Q: What does r²SCAN give for cleavage along the (211) plane of TiN [#225] (separated between two adjacent mixed Ti–N layers, originally 0.86 Å apart) (remark: not checked against measurements; r2SCAN probably overstates the clean faces' magnetism)?
A: The relaxed work of separation (both faces together, in the 1×1 cell) is 5.97 J/m², the rigid work of separation (both faces together, unrelaxed) is 8.02 J/m², the peak traction (in rigid separation) is 54.0 GPa, the opening at the peak traction is 0.6 Å and the rigid work of separation per broken bond is 1.37 eV.

Q: What does PBEsol on rescaled r2SCAN geometries give for cleavage along a (111) plane doped with Pb at Al sites in Al [#225] (Pb areal density 3.63 nm⁻², i.e. 1 per 4 in-plane primitive cells, uncharged cell, interlayer spacing 2.30 Å at the cut) (remark: not checked against measurements)?
A: The relaxed work of separation (both faces together) is 1.002 J/m².

Q: What does r2SCAN+rVV10 on r2SCAN geometries give for cleavage along the (100) plane of Si [#227] (interlayer spacing 1.36 Å at the cleavage plane, 7.69 Å × 7.69 Å reconstruction cell) (remark: not checked against measurements)?
A: The relaxed work of separation (both faces together, for the lowest structure found in r2SCAN) is 3.20 J/m².

Task: estimate the RPBE on rescaled r2SCAN geometries result for cleavage along a (111) plane doped with V at Cu sites in Cu [#225] (V areal density 4.52 nm⁻², i.e. 1 per 4 in-plane primitive cells, uncharged cell, interlayer spacing 2.06 Å at the cut) (remark: not checked against measurements).
Answer: relaxed work of separation (both faces together) 2.40 J/m²

Q: What does r²SCAN give for cleavage along the (001) plane of NiSi [#62] (MnP-type structure, axes b < a < c, cut between atomic planes 0.93 Å apart, with Si outermost on both sides, reconstructed in a cell of 5.11 × 6.69 Å) (remark: not checked against measurements)?
A: The relaxed work of separation (both faces together, for the lowest structure found in r2SCAN) is 3.85 J/m².

Q: What does r2SCAN on rescaled PBEsol geometries give for cleavage on the (10-10) plane of Co [P63/mmc] (cut between atomic planes 1.42 Å apart) (remark: not checked against measurements)?
A: The relaxed work of separation (both faces together, in the 1×1 cell) is 4.72 J/m², the rigid work of separation (both faces together, unrelaxed) is 4.80 J/m² and the peak traction (in rigid separation, estimated at PBEsol's peak opening) is 32.0 GPa.

Task: estimate the PBEsol on rescaled r2SCAN geometries result for cleavage through a sheet of Si on Pt sites in the (111) plane of Pt [Fm-3m] (3.72 Si per nm² or 1 per 4 primitive cells of the plane, neutral cell, cut between atomic planes 2.27 Å apart) (remark: not checked against measurements).
Answer: relaxed work of separation (both faces together) 3.28 J/m²

Task: estimate the r²SCAN result for cleavage along the (100) plane of HfN [#225] (separated between two adjacent mixed Hf–N layers, originally 2.26 Å apart) (remark: not checked against measurements).
Answer: relaxed work of separation (both faces together, in the 1×1 cell) 3.38 J/m², rigid work of separation (both faces together, unrelaxed) 3.86 J/m², peak traction (in rigid separation) 33.0 GPa, opening at the peak traction 0.45 Å and rigid work of separation per broken bond 1.23 eV

Q: What does PBEsol on rescaled r2SCAN geometries give for cleavage along the (112̄0) plane of GeTe [#160] (polar rhombohedral structure, cut between atomic planes 2.09 Å apart, with Ge and Te outermost on both sides) (remark: not checked against measurements)?
A: The relaxed work of separation (both faces together, in the 1×1 cell) is 0.866 J/m², the rigid work of separation (both faces together, unrelaxed) is 1.187 J/m² and the peak traction (in rigid separation, estimated at r2SCAN's peak opening) is 8.26 GPa.

Q: What does PBEsol on rescaled r2SCAN geometries give for cleavage along the (110) plane of NaCl [#225] (cleaved with a step, in-plane cell dimensions 5.60 × 7.92 Å) (remark: not checked against measurements)?
A: The relaxed work of separation (both faces together, for the lowest structure found in r2SCAN) is 0.554 J/m².

Q: What does r²SCAN give for cleavage along a (0001) plane doped with S at Ru sites in Ru [#194] (S areal density 3.95 nm⁻², i.e. 1 per 4 in-plane primitive cells, uncharged cell, interlayer spacing 2.13 Å at the cut) (remark: not checked against measurements)?
A: The relaxed work of separation (both faces together) is 4.20 J/m².

Q: What does r²SCAN give for cleavage along the (010) plane of HfO₂ [#14] (baddeleyite-type, setting with a < b < c and β = 100°, cut at an interlayer spacing of 0.08 Å, O termination on both faces) (remark: not checked against measurements; may depend on the slab's thickness; the slab may have begun to change phase, so it may depend on the thickness)?
A: The relaxed work of separation (both faces together, in the 1×1 cell) is 3.33 J/m².

Q: What does r2SCAN+rVV10 on r2SCAN geometries give for cleavage along the (100) plane of FeAl [#221] (cut between atomic planes 1.42 Å apart, with Fe outermost on one side and Al on the other, reconstructed in a cell of 2.84 × 5.68 Å) (remark: not checked against measurements)?
A: The relaxed work of separation (both faces together, for the lowest structure found in r2SCAN) is 5.43 J/m².

Task: estimate the r²SCAN result for cleavage along the (101̄0) plane of SiC [#186] (4H, initial layer spacing at the cut 0.89 Å, two (Si+C)-terminated surfaces) (remark: not checked against measurements).
Answer: relaxed work of separation (both faces together, in the 1×1 cell) 6.39 J/m², rigid work of separation (both faces together, unrelaxed) 7.58 J/m², peak traction (in rigid separation) 56.3 GPa, opening at the peak traction 0.54 Å and rigid work of separation per broken bond 3.66 eV